rVV10 gives W3MoS3Se5 (P3m1) (at 4.5 GPa) a wavenumber of the lowest-lying optical phonon at the Brillouin zone centre (negative if imaginary) of 22.78 cm-1.
DFT-PBEsol gives NiPdAg2O4 (P2/m) (+1% (001) biaxial strain) a wavenumber of the lowest-lying optical phonon at the Brillouin zone centre (negative if imaginary) of 37.33 cm-1.
PET-MAD-S 1.6 (machine-learned potential) gives SrPtF (R-3m) a wavenumber of the lowest-lying optical phonon at the Brillouin zone centre (negative if imaginary) of 68.38 cm-1.
AM05 predicts that Ca2AuCu (Fm-3m) has a wavenumber of the lowest-lying optical phonon at the Brillouin zone centre (negative if imaginary) of 55.87 cm-1.
DFT-PBEsol predicts that CaAgZnSi2 (I-4m2) (-1.5% (001) biaxial strain) has a wavenumber of the lowest-lying optical phonon at the Brillouin zone centre (negative if imaginary) of 98.33 cm-1.
PET-OMAD-S (machine-learned potential) gives GaAlNP (P222_1) a wavenumber of the lowest-lying optical phonon at the Brillouin zone centre (negative if imaginary) of 122.8 cm-1.
HSE03 predicts that Mg5Pd (P-62m) has a wavenumber of the lowest-lying optical phonon at the Brillouin zone centre (negative if imaginary) of 79.33 cm-1.
PET-OMat-S (machine-learned potential) predicts that Cs2AuCl (Fm-3m) has a wavenumber of the lowest-lying optical phonon at the Brillouin zone centre (negative if imaginary) of 46.66 cm-1.
DFT-PBEsol gives ZnY2O4 (Fd-3m) a wavenumber of the lowest-lying optical phonon at the Brillouin zone centre (negative if imaginary) of 40.82 cm-1, an average ε∞ of 4.274, a n_avg (long-wavelength limit, mean over directions) of 2.067 and a birefringence Δn (ne − no) of 0.000.
DFT-r2SCAN predicts that NaLi2BrI2 (I4/mmm) (at p = 3 GPa) has a wavenumber of the lowest-lying optical phonon at the Brillouin zone centre (negative if imaginary) of 50.82 cm-1, an average ε∞ of 3.634, a n_avg (long-wavelength limit, mean over directions) of 1.906 and a birefringence Δn (ne − no) of -0.022.
DFT-r2SCAN gives In5AlP4As2 (P3m1) a wavenumber of the lowest-lying optical phonon at the Brillouin zone centre (negative if imaginary) of 30.07 cm-1, a direction-averaged lattice contribution to the thermal conductivity at 300 K of 13.93 W m-1 K-1, a basal-plane (⊥ c) lattice thermal conductivity at T = 300 K of 16.45 W m-1 K-1 and an orientation-averaged phonon thermal conductivity at 300 K for isotopically pure material of 13.95 W m-1 K-1.
DFT-r2SCAN predicts that TaNi2In (Fm-3m) has a wavenumber of the lowest-lying optical phonon at the Brillouin zone centre (negative if imaginary) of 138.5 cm-1.
SevenNet-0 (machine-learned potential) gives Cu3S2Se (R3m) a wavenumber of the lowest-lying optical phonon at the Brillouin zone centre (negative if imaginary) of 44.26 cm-1.
DFT-HSE06 predicts that Ti5Ir (Cmmm) has a wavenumber of the lowest-lying optical phonon at the Brillouin zone centre (negative if imaginary) of 86.01 cm-1.
DFT-r2SCAN predicts that Ir5Cd (P4/mmm) has a wavenumber of the lowest-lying optical phonon at the Brillouin zone centre (negative if imaginary) of 64.06 cm-1.
DFT-r2SCAN gives MnCuGa (P6_3/mmc) ((11-20) plane strained biaxially by +2.4%, remaining dimensions unchanged) a wavenumber of the lowest-lying optical phonon at the Brillouin zone centre (negative if imaginary) of 76.99 cm-1.
DFT-PBEsol predicts that SnSiGe2 (P3m1) (uniaxial strain ∥ [1-100]: +4.5%) (remark: doubtful: differences from other cells or methods may come from unequal k-meshes, smearings or other settings) has a wavenumber of the lowest-lying optical phonon at the Brillouin zone centre (negative if imaginary) of 32.15 cm-1.
DFT-PBEsol predicts that Ba2STe (R3m) has a wavenumber of the lowest-lying optical phonon at the Brillouin zone centre (negative if imaginary) of 68.63 cm-1, a direction-averaged lattice contribution to the thermal conductivity at 300 K of 2.435 W m-1 K-1, a basal-plane (⊥ c) lattice thermal conductivity at T = 300 K of 2.322 W m-1 K-1, a κL,c(300 K) of 2.660 W m-1 K-1 and an orientation-averaged phonon thermal conductivity at 300 K for isotopically pure material of 2.456 W m-1 K-1.
DFT-r2SCAN predicts that La5YAu4Li2 (I4mm) has a wavenumber of the lowest-lying optical phonon at the Brillouin zone centre (negative if imaginary) of 21.74 cm-1.
PET-OMAD-S (machine-learned potential) gives Ir2B (Pnnm) a wavenumber of the lowest-lying optical phonon at the Brillouin zone centre (negative if imaginary) of -41.78 cm-1.
DFT-PBEsol predicts that NbRuNiAl (F-43m) has a wavenumber of the lowest-lying optical phonon at the Brillouin zone centre (negative if imaginary) of 138.7 cm-1.
DFT-PBEsol predicts that Zn3In2O6 (R3m) has a wavenumber of the lowest-lying optical phonon at the Brillouin zone centre (negative if imaginary) of 52.28 cm-1.
DFT-r2SCAN predicts that Ba2AuIn3 (Cm) (at p = 2 GPa) has a wavenumber of the lowest-lying optical phonon at the Brillouin zone centre (negative if imaginary) of 40.23 cm-1.
DFT-PBEsol gives Zr2Al (P6_3/mmc) (with the lattice vectors of Ti2Al) a wavenumber of the lowest-lying optical phonon at the Brillouin zone centre (negative if imaginary) of 112.1 cm-1.
DFT-HSE06 predicts that loellingite iron diarsenide has a wavenumber of the lowest-lying optical phonon at the Brillouin zone centre (negative if imaginary) of 138.2 cm-1.
DFT-r2SCAN predicts that Zr2VIn3 (R-3m) (with the lattice vectors of Zr2VAl3) has a wavenumber of the lowest-lying optical phonon at the Brillouin zone centre (negative if imaginary) of 51.90 cm-1.
HSE06+D3(BJ) gives Hf2GeS4Se2 (Cm) (with the lattice vectors of Hf2ZrS4Se2) a wavenumber of the lowest-lying optical phonon at the Brillouin zone centre (negative if imaginary) of 55.87 cm-1.
DFT-r2SCAN gives BaCaS2 (R-3m) (+1.6% biaxial strain in the (0001) plane, other dimensions held) a wavenumber of the lowest-lying optical phonon at the Brillouin zone centre (negative if imaginary) of 101.3 cm-1.
DFT-HSE06 gives Nb5Pd (Cmmm) (-2% (010) biaxial strain) a wavenumber of the lowest-lying optical phonon at the Brillouin zone centre (negative if imaginary) of 109.0 cm-1.
DFT-r2SCAN predicts that CaMgF4 (I41/a) has a wavenumber of the lowest-lying optical phonon at the Brillouin zone centre (negative if imaginary) of 65.65 cm-1, an average ε∞ of 2.084, a n_avg (long-wavelength limit, mean over directions) of 1.444 and a birefringence Δn (ne − no) of 0.003.
HSE06+D3 predicts that InAlCl6 (C2) has a wavenumber of the lowest-lying optical phonon at the Brillouin zone centre (negative if imaginary) of 84.10 cm-1.
DFT-r2SCAN gives rubidium hydrosulfide (Cmcm) a wavenumber of the lowest-lying optical phonon at the Brillouin zone centre (negative if imaginary) of 48.44 cm-1, an average ε∞ of 2.699 and a n_avg (long-wavelength limit, mean over directions) of 1.643.